Crystal  Symmetry  System  Theory  Remark  Result
NaCoF$_{6}$  R$\bar{3}$, no. 148  -  r2SCAN meta-GGA  -  average nearest-neighbour interatomic distance 1.817 angstrom; ⟨d⟩ from the Co site to its 6 NNs 1.747 angstrom
AuZn$_{4}$  I4/mmm, no. 139  -  MS-B86bl  -  average volume per atom 15 Å^3/atom
SnMgSe$_{2}$  P6$_{3}$mc, no. 186  -  DFT-LDA  doubtful: the differences between the cells may be largely numerical noise or rounding; without LO-TO splitting  maximum zone-center phonon frequency (no LO-TO splitting) 323 1/cm
ordered In$_{0.4}$Ga$_{0.4}$Al$_{0.2}$As  I$\bar{4}$m2, no. 119  -  DFT (PBEsol)  -  stiffness matrix element C33 94.91 GPa; stiffness matrix element C44 43.96 GPa; isotropic Poisson ratio (VRH) 0.272; empirically estimated Vickers hardness 5.183 GPa; v$_{L}$ (polycrystal) 4.604 km/s; transverse elastic wave velocity in the polycrystal 2.578 km/s
Ni$_{2}$AuIn  P4/mmm, no. 123  -  HSE06 hybrid DFT  -  theoretical band gap 0.0 eV
AlTe  Fm$\bar{3}$m, no. 225  under uniaxial strain of +1.5% in the [001] direction  DFT-LDA  -  minimum optical phonon frequency ω$_{min}$ at the Γ point (imaginary modes negative) 115.1 1/cm
Mg$_{2}$ZnO$_{3}$  I4/mmm, no. 139  under uniaxial strain of +2.4% in the [110] direction  PBE0  -  theoretical E$_{g}$^dir 5.768 eV
EuTi$_{2}$Ir$_{2}$  I4/mmm, no. 139  -  HSE12s  without LO-TO splitting  maximum zone-center phonon frequency (no LO-TO splitting) 289 1/cm
PbMg4S3Se2  C2/m  -  r2SCAN meta-GGA  -  ε(0) 28
Sn$_{2}$GeSi$_{9}$  P3m1, no. 156  under uniaxial strain of -1.2% in the [0001] direction  r2SCAN meta-GGA  -  a-axis lattice constant 3.974 angstrom; cell parameter along the c axis 19.57 angstrom; density ρ 3.490 g cm⁻³; average nearest-neighbour interatomic distance 2.395 angstrom; shortest Sn–neighbor distance in the first coordination shell 2.506 angstrom; distance from tin to the furthest atom in its first coordination sphere 2.580 angstrom
AgIr7  P4/mmm  -1.5% biaxial strain in the (110) plane  DFT (PBEsol)  without LO-TO splitting  maximum zone-center phonon frequency (no LO-TO splitting) 220 1/cm
HfVSe$_{3}$Te  P3m1, no. 156  -  rVV10+SOC  -  magnetic moment per atom 0.2 μB/atom
CaRuO$_{4}$  I4$_{1}$/a, no. 88  -  AM05  doubtful: it includes the strain energy of another functional's geometry  enthalpy of formation -1.6 eV/atom
ordered Ga$_{0.4}$Al$_{0.6}$P$_{0.6}$As$_{0.4}$  R3m, no. 160  -  r2SCAN meta-GGA  -  minimum optical phonon frequency ω$_{min}$ at the Γ point (imaginary modes negative) 53.74 1/cm
ordered Sc$_{0.5}$In$_{0.25}$Ga$_{0.25}$N  C2/m, no. 12  -  r2SCAN meta-GGA  without LO-TO splitting  maximum zone-center phonon frequency (no LO-TO splitting) 641 1/cm
Au$_{3}$NbTe$_{4}$  P$\bar{4}$3m, no. 215  -  DFT-LDA  -  enthalpy of formation -0.2 eV/atom
TaSc$_{2}$Ru$_{3}$  P4/mmm, no. 123  -  r2SCAN meta-GGA  -  density of states within about 0.2 eV of the Fermi energy 0.280 states/eV per atom
Pd$_{2}$GeO$_{6}$  C2/m, no. 12  -  HSE06 hybrid DFT  -  theoretical E$_{g}$^dir 3.202 eV
GaPOTeSe$_{2}$  P1, no. 1  -  SevenNet-l3i5 (machine-learned potential)  -  VRH shear modulus G 9.66 GPa; Hill-averaged Young's modulus 23.76 GPa; isotropic Poisson ratio (VRH) 0.230; v$_{L}$ (polycrystal) 2.610 km/s; transverse elastic wave velocity in the polycrystal 1.546 km/s; θ$_{D}$ from the mean sound velocity 168.8 K
Si3C  P-4m2  +0.8% biaxial strain in the (001) plane  GFN1-xTB (tight binding)  -  average volume per atom 16 Å^3/atom
Cd4Mg2SSe4Te  C2/m, #12  -  PET-MAD-S 1.6 (machine-learned potential)  -  average volume per atom 23 Å^3/atom
FeB-type HfSi  Pnma  +1% biaxial strain in the (100) plane  HSE12s  -  density of states within about 0.2 eV of the Fermi energy 0.180 states/eV per atom; energy relative to the unstrained structure 3.201 meV atom⁻¹; ⟨σ$_{∥}$⟩ (tension positive) 2.938 GPa
Co$_{4}$NiAu  P4/mmm, no. 123  -  DFT (PBEsol)  without LO-TO splitting  maximum zone-center phonon frequency (no LO-TO splitting) 274 1/cm
SnPbGe$_{3}$Si$_{3}$  Pm, no. 6  -  AM05  -  enthalpy of formation 0.2 eV/atom